First-principles data

compound  case  method  remark  Ga 1s BE shift (initial state only) vs. mean Ga BE of the defect-free film [eV]  initial-state ΔBE(Ga 1s) vs. the same atom without the defect [eV]
amorphous InGaZnO4  Ga atom (bonded to 5 O; 3.51 Å from the defect) at interstitial H (charge -1; as a hydroxyl; nearest metals Ga at 2.3 Å, Ga at 2.4 Å, Zn at 2.4 Å, In at 2.6 Å and Zn at 2.7 Å)  r2SCAN  not checked against measurements; a learned potential made the glass; it may ionize in a larger cell; metals trap two of the electrons, and in HSE06 such forms are almost never as stable as charge +1; includes a lasting rearrangement of the glass; without the cell's charged background, about 0.2 eV higher per unit of positive charge; with the core hole its sign may differ  -0.28  -0.02